Formula, Symmetry, Case, Method, Remark, Result
polar orthorhombic (Pca21) HfO2 with N on 3.12% of the anion sites and compensating vacancies on 1.56% of the O sites, -, "(111) film at -2% biaxial strain, Hf32O61N2 cell, uniform polarization reversal with oxygen crossing the cation planes, through Pbcm", r2SCAN, not checked against measurements, "energy barrier for polarization reversal 181.4 meV per formula unit; energy of the switched state relative to the initial state, with the dopant sites unchanged 25.2 meV per formula unit; spontaneous polarisation along c, taken as half the switched charge 67.4 μC cm⁻²"
atomistic model 4 of SiO₂ on the basal planes of 4H-SiC, -, C atom (bonded to 1 C at 1.61 Å and 3 Si at 1.89 to 1.94 Å; 1.3 Å from the defect's centre; 1.2 Å into the 4H-SiC from the interface at the Si face (0001) of 4H-SiC) at a regular C-C bond with added 2 H (charge 0; 0.6 Å into the 4H-SiC from the interface at the Si face (0001) of 4H-SiC) in a stack, PBEsol ΔSCF on HSE06 geometries, "atoms' shifts narrowly missed their lab check; one small model of the interface; the named bond stays whole, and another breaks", C 1s core-level shift relative to the same atom in the defect-free structure -0.02 eV; ΔE_B^initial(C 1s) vs. the same atom without the defect -0.10 eV; final-state component of the C 1s CLS vs. the same atom in the defect-free cell 0.08 eV
F/AlN(0001) at θ = 0.75 F per surface Al, -, "N atom (bonded to 2 C and Hf; one of 2 alike) of intact adsorbed Hf(NMe2)4, 1.00 nm⁻² coverage", r2SCAN ΔSCF on r2SCAN+rVV10 geometries, "its lab check passed, but had no case like this; the slab has an unscreened polarization field; partly dissociated, with a bond stretched by over 18%; a bond of the surface opens", final-state relaxation term in BE(N 1s) − BE(substrate N 1s) 0.45 eV
amorphous In-Zn-O with In:Zn = 1:5, -, "Zn atom (bonded to 4 O at 1.92 to 2.07 Å), melt-quench model no. 4, without defects", r2SCAN with semicore states, such values missed their lab check; a learned potential made the glass, ⁶⁷Zn quadrupole coupling C_Q (eQV_zz/h) 15.7 MHz
the transition state of the gas-phase protolysis HfCl3F + HF → HfCl2F2 + HCl, -, singlet path, ωB97X-D3(BJ), -, forming H–Cl bond length 1.51 Å; MBO of the forming H–Cl bond 0.55
clean Mo(110) surface, -, "C atom (bonded to 3 H and C; one of 8 alike) of intact adsorbed Ta(NtBu)(NEt2)3, 0.65 nm⁻² coverage", PBEsol ΔSCF on r2SCAN+rVV10 geometries, "not checked against measurements; the hole is probably overscreened in this small cell; a charge-transfer final state, so the main line may lie higher", "core-level C 1s binding-energy shift (relative to C bonded to 3 H and C in gaseous Ta(NtBu)(NEt2)3, a weighted mean over 9 such atoms, after adding the adsorbate-free surface's work function) 0.13 eV"
"F-covered monoclinic HfO₂(1̄11), 18.3 F atoms/nm²", -, "reaction HfBr3* + F* → Hf vacancy + HfFBr3(g) at a top Hf atom (originally bonded to 6 F; already out on the surface, 6.3 Å from its lattice site), for a reconstructed variant of the surface, lateral cell area 1.31 nm²", HSE06-D3(BJ)//r2SCAN+rVV10, "not checked against measurements; the surface has many rebuilt forms, and lower ones may exist; the surface is metastable, as it has a lower form", energy required for desorption of the etch product 2.64 eV
am-HfO₂ with a surface OH concentration of 6.7 per nm², -, "Cl atom (in Cl2Hf; bonded to Hf; accepting an H bond from O) of the adsorbed product of the step O-H* + O-HfCl3* → (O)2HfCl2* + HCl (earlier: HfCl4 binds at O-H and loses Cl as HCl), 0.84 nm⁻² coverage", r2SCAN+rVV10, "one small patch, and a learned potential made the glass; the product may have lower forms", bonded Cl–Hf distance 2.42 Å; H···acceptor distance of the hydrogen bond accepted from O 2.57 Å; vertical position with respect to the top non-H surface atom prior to adsorption 0.8 Å
C_i point defect near the interface of a-HfO₂ on a-InGaZn₄O₇, -, "4.3 Å into the amorphous HfO2 from interface 1, bonded to 3 O at charge +4, bonded to 1 Hf + 2 O at charge +2", TASK, one site in one model; includes a wider rearrangement of the stack; not converged with the cell's size; the same calculation in HSE06 missed its lab check, effective correlation energy U_eff at charge state +3 -2.15 eV
amorphous SiO₂ surface model (OH coverage = 4.1 nm⁻²), -, "band of the Hf-N stretch of N bonded to two C and Hf (one mode per cell) at the reacting site after the step (O)2Hf(NEtMe)2* + H2O → (O)2Hf(NEtMe)(OH)* + HNEtMe (earlier: Hf(NEtMe)4 binds at O-H and loses NEtMe as HNEtMe, then the grafted group loses NEtMe as HNEtMe to another O-H), cell area 1.5 nm²", PBEsol, "such values missed their lab check in r2SCAN+rVV10; one small patch, and a learned potential made the glass; the product may have lower forms; less sure, as it couples to atoms that were held", ν̃_harm 568 1/cm
a Si dangling bond (backed by three Si) near the interface of HfO2 on Si(001), -, "0.7 Å into the Si from interface 2, the lower (001) face of Si against HfO2, total charge 0, reaction: Si-H + H2O → Si-OH + H2", r2SCAN + harmonic transition-state theory, "one path at one site in one model; an end point may not be fully relaxed; more than one step, with one saddle converged; only H's modes are counted, with one too many at the saddle; no tunnelling; not checked against measurements", forward H/D kinetic isotope effect at 125 °C 1.1; forward H/D kinetic isotope effect at 400 °C 1.1
zinc-blende gallium arsenide, No. 216, "Wᵢ, overall spin moment 2 μB when the defect charge is +2, 1 μB when it is +1", HISS + one-dimensional multiphonon theory with HSE06 coupling, "from an extrapolated curve; such values missed their lab check badly, and real capture can be far faster", "direct multiphonon hole capture cross-section at room temperature, charge state +1 2.5e-20 cm²"